Calculated properties

PBEsol on rescaled r²SCAN geometries predicts that the interstitial O-O pair in cubic aluminum (space group No. 225) (108-atom host supercell) (remark: not checked against measurements; takes r2SCAN's k-mesh correction, which is too large for this functional; only an order of magnitude, with no vibrational entropy) has a log10 of the equilibrium pairing constant (the pairs' concentration over the product of the lone atoms', all per host atom, in dilute solution at 100 °C) of 4.3 and a log10 of the equilibrium pairing constant (the pairs' concentration over the product of the lone atoms', all per host atom, in dilute solution at 400 °C) of 2.6.

PBEsol on rescaled r²SCAN geometries gives a pair of substitutional zirconium (replacing copper) and interstitial nitrogen atoms in cubic copper (space group No. 225) (108-atom host supercell) (remark: not checked against measurements; only an order of magnitude, with no vibrational entropy) a log10 of the equilibrium pairing constant (the pairs' concentration over the product of the lone atoms', all per host atom, in dilute solution at 100 °C) of 15.4 and a log10 of the equilibrium pairing constant (the pairs' concentration over the product of the lone atoms', all per host atom, in dilute solution at 400 °C) of 8.9.